Simulation summary

We ran rev-vdW-DF2 on the transition state for diffusion of B into the Si-terminated MnP-type RhSi(011) surface (axes b < a < c, 1.3 B atoms/nm², between its most stable site on the surface and that up to 2.15 Å deep) and found that its vertical offset of B above the highest atoms of the clean substrate is -1.57 Å, its distance from the boron atom to its nearest rhodium neighbor is 1.98 Å, its distance from the boron atom to its nearest silicon neighbor is 2.10 Å and its Bader charge of the boron atom is -0.28 e.

When the reaction AsH2C(CH3)3(g) → AsHC(CH3)3* + H* (dissociative adsorption; AsHC(CH3)3 goes to the Ga atom and H to the P atom) at two bonded surface atoms (bare Ga and bare P) on GaP(110) (clean surface) (1.25 nm² cell) is calculated with r²SCAN+rVV10, the zero-point correction to the barrier height measured from the adsorbed reactants is -0.10 eV, the ZPE contribution to the barrier height measured from the separated reactants is -0.08 eV, the zero-point energy correction to the adsorption energy before reaction is 0.02 eV and the zero-point correction to the energy of reaction, from isolated reactants to the product is 0.02 eV.